DFT results

A 2D slab of GaInSe2 (uniaxial strain of -1% parallel to the shortest primitive vector) was studied in PBEsol, where its strain energy equals 0.717 meV per atom and its 2D uniaxial stress σ (positive in tension) equals -0.630 N/m.

Within PET-OMat-S (machine-learned potential), ZnCs4Cl6 in #229 (under uniaxial strain of +3% in the [001] direction) is found to have a strain energy of 1.352 meV per atom and a σ (uniaxial, tension positive) of 0.342 GPa.

BC2P in P2221 (-3.6% uniaxial strain along [100]) was studied in PBE+D3(BJ) (remark: doubtful: it includes the strain energy of another functional's geometry), where its strain energy equals 11.79 meV per atom.

BiTeCl (bismuth tellurochloride) in #186 (-1% (0001) biaxial strain) was studied in PBE+D3(BJ), where its strain energy equals 1.180 meV per atom and its mean in-plane normal stress in the tension-positive convention equals -0.556 GPa.

Within PBE, ZnMgO2 in #8 (under uniaxial strain of +2% in the [100] direction) is found to have a strain energy of 1.730 meV per atom and a σ (uniaxial, tension positive) of 2.347 GPa.

NbHf2VC4 in #47 (-3% (001) biaxial strain, out-of-plane dimension fixed) was studied in r²SCAN (remark: doubtful), where its strain energy equals 46.62 meV per atom.

Within LDA, wurtzite SiGe in #186 (+3% (0001) biaxial strain) is found to have a strain energy of 22.82 meV per atom and a mean in-plane normal stress in the tension-positive convention of 5.459 GPa.

Within PET-OMat-S (machine-learned potential), ZrHfSe4 in #119 (+2.25% (001) biaxial strain, out-of-plane dimension fixed) is found to have a strain energy of 15.41 meV per atom and a mean in-plane normal stress in the tension-positive convention of 3.778 GPa.